Computed values

Formula; Space group; Case; Theory; Remark; Cell volume per atom [A^3/atom]
AuNiSe2; Amm2; -; PBE; doubtful: it relaxed to a cell whose proportions differ from the given one's by over 8%; 22.1
FeNiB2; Pmc21; +2.25% isotropic strain within the (001) plane; PET-MAD-S 1.6 (machine-learned potential); -; 7.9